At the PBEsol level, Co3 Rh1 (Pm3̄m, cubic) (remark: without LO-TO splitting) shows a top zone-centre optical mode of 231 cm-1.
At the r2SCAN level, Ge1 O4 Sr3 (Amm2, orthorhombic) (remark: without LO-TO splitting) shows a top zone-centre optical mode of 566 cm-1.
According to PBEsol, Heusler MnFe₂Ga (remark: not the ground state; without LO-TO splitting) has a top zone-centre optical mode of 288 cm-1.
At the HSE06 level, Ag2 Ba1 O2 (I4₁/amd, tetragonal) (remark: without LO-TO splitting) shows a top zone-centre optical mode of 518 cm-1.
According to r2SCAN, I1 O6 Pt1 Rb1 (P312, trigonal) (remark: without LO-TO splitting) has a top zone-centre optical mode of 666 cm-1.
At the PBEsol level, LaRhF6 (R-3) (remark: doubtful; without LO-TO splitting) shows a top zone-centre optical mode of 585 cm-1.
At the LDA level, titanium monoselenide (P6̄m2, hexagonal) (remark: without LO-TO splitting) shows a top zone-centre optical mode of 301 cm-1.
At the r2SCAN level, Al2 Li1 O6 Ta1 (Pnnm, orthorhombic) (remark: without LO-TO splitting) shows a top zone-centre optical mode of 972 cm-1.
According to LDA, ordered BaZr₀.₅Ti₀.₅N₂ (P4mm, tetragonal) (-1.2% biaxial strain in the (001) plane) (remark: without LO-TO splitting) has a top zone-centre optical mode of 775 cm-1.
At the HSE06 level, Y4O (Pm-3m) (remark: without LO-TO splitting) shows a top zone-centre optical mode of 234 cm-1.
At the PBEsol level, As3 In5 N2 (I4̄m2, tetragonal) (remark: without LO-TO splitting) shows a top zone-centre optical mode of 467 cm-1.
According to PET-OMat-S (machine-learned potential), ordered NaInSe₀.₅Te₁.₅ (C2, monoclinic) (remark: without LO-TO splitting) has a top zone-centre optical mode of 186 cm-1.